First-principles data

## amorphous Al2O3 with 7.2 OH groups/nm², surface Al atom (bonded to 5 O, and to O of the adsorbate; 2.0 Å below the adsorbate-free surface's top heavy atom) beside intact adsorbed iPrOH, areal coverage of 0.90 per square nanometer
HSE06 ΔSCF on r2SCAN+rVV10 geometries results
remark: one small patch, and a learned potential made the glass; the surface is metastable, as it has a lower form
Al 2p3/2 chemical shift referenced to the substrate's own Al 2p3/2 line: 0.71 eV